Calculated properties

crystal & symmetry & case & method & remark & result \\
\hline
orthorhombic ZnGeO3 & Pmma & - & r2SCAN+rVV10 & doubtful: two programs disagree under rVV10 & unit-cell parameter a 8.100 angstrom; c 4.743 angstrom \\
monoclinic KRbI2O6 & Pm & - & r²SCAN & - & lowest optical-branch frequency at the BZ center (negative for an imaginary mode) -48.18 cm-1 \\
rhombohedral CsYSe2 & R-3m & - & r2SCAN-L & - & average electron effective mass 0.50 m_e \\
orthorhombic Ga2Al3P5 & Imm2 & lattice parameters set to Ga2Al3As5 values & HSE06 & - & calculated smallest direct gap 2.519 eV \\
cubic MnAu2Ga & Fm-3m & - & HISS & - & net magnetization 1.14 Bohr magnetons per atom \\
V6GeSn5 & P3m1 & - & HSE06 & doubtful & calculated band-gap energy 0.00 eV \\
orthorhombic Li5AgCu4 & Cmmm & -2.25% strain applied along the [100] axis & r²SCAN & - & unit-cell parameter a 3.654 angstrom; cell parameter along the b axis 19.80 angstrom; c 3.757 angstrom; mass density 4.849 g/cm^3; average nearest-neighbor distance 2.558 angstrom; shortest bond length from Cu to its first coordination sphere 2.466 angstrom \\
tetragonal Ag2AuIn & P4/mmm & - & r²SCAN & - & volume 18.4 Å3/atom \\
rhombohedral CaPbSSe & R3m & - & PBEsol & - & average electron effective mass 0.22 m_e \\
Ga5P2As2Sb & R3m & at 3 GPa & r2SCANh & - & calculated band-gap energy 0.82 eV \\
HfZr2S3Se3 & P3m1 & - & MN12-SX & - & calculated band-gap energy 1.53 eV \\
rhombohedral CoPt2Al4 & R-3m & (0001) in-plane biaxial strain of +1.2% & r²SCAN & without LO-TO splitting & maximum zone-center phonon frequency (no LO-TO splitting) 350 cm-1 \\
HgGa4Sb4Te & R3m & +2% uniaxial strain along [11-20] & PET-OMat-S (machine-learned potential) & - & strain energy E_s 2.139 meV per atom; uniaxial tensile stress (negative in compression) 1.112 GPa \\
tetragonal Sr2Ag2SeTeF2 & P4mm & - & PET-MAD-S 1.6 (machine-learned potential) & - & volume 21.6 Å3/atom \\
hexagonal Ge3C & P63mc & - & PET-MAD-S 1.6 (machine-learned potential) & - & formation enthalpy 0.56 eV/atom \\
hexagonal KBeP & P-6m2 & - & r²SCAN & - & formation enthalpy -0.56 eV/atom \\
trigonal Zr4S2Se5Te & P3m1 & - & BEEF-vdW & - & volume 27.7 Å3/atom \\
Zr3VP4 & P3m1 & - & PBEsol+DMFT & - & largest screened d-shell local moment in the paramagnetic phase 0.791 Bohr magnetons; largest unscreened (instantaneous) d-shell local moment 2.008 Bohr magnetons; ratio of the quasiparticle effective mass to the band mass 1.493 \\
orthorhombic TaCoSi & Cmcm & - & AM05 & doubtful: it includes the strain energy of another functional's geometry & formation enthalpy -0.74 eV/atom \\
hexagonal Cs3AgTe & P63/m & - & SevenNet-0 (machine-learned potential) & - & formation enthalpy -0.68 eV/atom \\
chalcopyrite ZnSnN2 & I-42d & at 2.5 GPa & LDA & - & calculated smallest direct gap 0.331 eV \\
orthorhombic Ge4SeTe3 & Cmmm & - & HISS & - & calculated band-gap energy 0.26 eV \\
trigonal TaPt2SSe5 & P3m1 & (0001) in-plane biaxial strain of -1.6% & r2SCAN+D3(BJ) & - & unit-cell parameter a 3.556 angstrom; c 17.45 angstrom; mass density 8.672 g/cm^3; average nearest-neighbor distance 2.502 angstrom; shortest bond length from Se to its first coordination sphere 2.473 angstrom; distance from selenium to the furthest atom in its first coordination sphere 2.605 angstrom \\
trigonal Pd3PtAg2S6 & P-3m1 & - & HSE06 & - & ω_max(Γ) of the simulation cell 352.9 cm-1; mixing energy relative to Pd2AgS3 and Pt2AgS3 in the P-3m1 structure -19.51 meV per atom \\
rhombohedral Li3CuCl4 & R3m & - & PBEsol & - & formation enthalpy -1.50 eV/atom \\
orthorhombic Ru2PtAl3 & Cmmm & under 4.5 GPa & HSE03 & - & calculated band-gap energy 0.00 eV \\
Sc5YN6 & Pmmm & - & TASK & - & calculated band-gap energy 0.82 eV \\
rhombohedral PdGaO2 & R-3m & - & r²SCAN & - & volume 11.3 Å3/atom \\
tetragonal Ga5NAs4 & I-4 & - & optB88-vdW & - & calculated band-gap energy 0.22 eV \\
rhombohedral HgZn2In2O6 & R3m & - & LDA & doubtful: it includes the strain energy of another functional's geometry & formation enthalpy -1.40 eV/atom \\
tetragonal Pb2Fe2OS2F2 & I4/mmm & under biaxial strain of -3% in the (001) plane, other dimensions fixed & HISS & doubtful & calculated band-gap energy 2.10 eV \\
SrZrSO6 & P312 & - & MACE-MPA-0 (machine-learned potential) & - & compression modulus 96 GPa \\